compound	space group	system	functional	remark	result
WFe2Ni	P4/mmm	-	PBEsol	-	min. optical phonon freq. at Γ (imag. as negative) 155.1 cm⁻¹
ZrSnPtS6	P3m1	+1.5% [1-100]/[0001] shear strain	rVV10	-	min. optical phonon freq. at Γ (imag. as negative) 23.95 cm⁻¹
Cs2RbTlCl4	I4/mmm	uniaxial [001] strain of -2%	r²SCAN	-	min. optical phonon freq. at Γ (imag. as negative) -54.26 cm⁻¹
LiMg3Ge8	R-3m	-	MACE-MPA-0 (machine-learned potential)	-	min. optical phonon freq. at Γ (imag. as negative) 51.69 cm⁻¹
CsLaTe2O8	P-3m1	-	MACE-MPA-0 (machine-learned potential)	-	min. optical phonon freq. at Γ (imag. as negative) 10.68 cm⁻¹
Mg2AuCu3	R-3m	-	HSE06	-	min. optical phonon freq. at Γ (imag. as negative) 66.94 cm⁻¹
Nb2PtS4Se2	P3m1	-	rVV10	-	min. optical phonon freq. at Γ (imag. as negative) 22.65 cm⁻¹
Ru2NiCu	R-3m	-	r²SCAN	-	min. optical phonon freq. at Γ (imag. as negative) 87.88 cm⁻¹
hafnium zirconate	I4_1/a	-	PBEsol	-	min. optical phonon freq. at Γ (imag. as negative) 83.70 cm⁻¹; directionally averaged lattice thermal conductivity κ_L at 300 K 3.783 W/m·K; κ_L (⊥ c, 300 K) 4.039 W/m·K; lattice thermal conductivity parallel to c (300 K) 3.272 W/m·K; Tr(κ_L)/3 at 300 K with zero isotopic mass variance 3.788 W/m·K
KRbRuSe2Cl4	I-4m2	-	MACE-MPA-0 (machine-learned potential)	doubtful: it relaxed to a cell whose proportions differ from the given one's by over 8%	min. optical phonon freq. at Γ (imag. as negative) -42.79 cm⁻¹
Mo2W2Se7S	Cm	-	r2SCAN+D3(BJ)	-	min. optical phonon freq. at Γ (imag. as negative) 24.71 cm⁻¹
InGaAsBi	P-4m2	cell parameters taken from InGaAsSb	HSE06	-	min. optical phonon freq. at Γ (imag. as negative) 27.63 cm⁻¹
CdAlBiSe	R3m	-	LDA	-	min. optical phonon freq. at Γ (imag. as negative) 34.83 cm⁻¹
Be3Zn5S5Se3	P3m1	-	PET-OMat-S+D3(BJ) (machine-learned potential)	-	min. optical phonon freq. at Γ (imag. as negative) 31.63 cm⁻¹
RbLiGeF6	P312	-	PBEsol	-	min. optical phonon freq. at Γ (imag. as negative) 64.44 cm⁻¹; mean high-frequency relative permittivity 1.938; zero-frequency electronic refractive index (directional average) 1.392; extraordinary minus ordinary refractive index -0.005
dimanganese nitride	P6_3/mmc	at p = 2 GPa	HSE06	-	min. optical phonon freq. at Γ (imag. as negative) 170.2 cm⁻¹
SnGe5	P3m1	at p = 6 GPa	PBEsol	-	min. optical phonon freq. at Γ (imag. as negative) 37.31 cm⁻¹
MgTiCuZn	F-43m	+1% biaxial strain parallel to (110)	SevenNet-l3i5 (machine-learned potential)	-	min. optical phonon freq. at Γ (imag. as negative) 114.4 cm⁻¹
KSnH	Ama2	-	LDA	-	min. optical phonon freq. at Γ (imag. as negative) 49.07 cm⁻¹
MoCo3	Pm-3m	-	PET-OMat-S (machine-learned potential)	-	min. optical phonon freq. at Γ (imag. as negative) 154.2 cm⁻¹
BaInPdCd	R3m	-	HSE06	-	min. optical phonon freq. at Γ (imag. as negative) 60.20 cm⁻¹
Ti3TaNb2W3Al3	Imm2	-1% biaxial strain parallel to (001)	PBEsol	-	min. optical phonon freq. at Γ (imag. as negative) 88.48 cm⁻¹
Ga4PBi3	R3m	-	PET-MAD-S 1.6 (machine-learned potential)	-	min. optical phonon freq. at Γ (imag. as negative) 32.99 cm⁻¹
HfZrSnS6	R3	-	rVV10	-	min. optical phonon freq. at Γ (imag. as negative) 38.06 cm⁻¹
ZrTa2SiC2	P6_3mc	-	PBEsol	-	min. optical phonon freq. at Γ (imag. as negative) 58.28 cm⁻¹; phonon resistivity ρ_ph perpendicular to c at T = 300 K 18.65 micro-ohm cm; e-ph resistivity at 300 K (I ∥ c) 22.37 micro-ohm cm; electron-phonon coupling parameter 0.467; electronic MFP λ_e (T = 300 K) 7.136 nm
Ti2Co	I4/mcm	cell parameters taken from Zr2Co	PET-OMat-S (machine-learned potential)	-	min. optical phonon freq. at Γ (imag. as negative) -55.39 cm⁻¹
Al4N3Sb	Pmm2	cell parameters taken from Al4N3As	PBEsol	-	min. optical phonon freq. at Γ (imag. as negative) 108.0 cm⁻¹
AsSO3F	P2_1/m	-	HSE06	-	min. optical phonon freq. at Γ (imag. as negative) -139.8 cm⁻¹
Y4Sb2S3	P-3m1	-	rVV10	-	min. optical phonon freq. at Γ (imag. as negative) 35.25 cm⁻¹
CaPt2Ge2	I4/mmm	-	PBEsol	-	min. optical phonon freq. at Γ (imag. as negative) 28.73 cm⁻¹
MgPb2SnS4	P2/m	uniaxial [100] strain of -1.2%	PET-OMat-S (machine-learned potential)	-	min. optical phonon freq. at Γ (imag. as negative) 33.56 cm⁻¹
Ga2B4As3Sb3	P3m1	under biaxial strain of +2% in the (0001) plane, other dimensions fixed	PET-OMat-S (machine-learned potential)	-	min. optical phonon freq. at Γ (imag. as negative) 45.44 cm⁻¹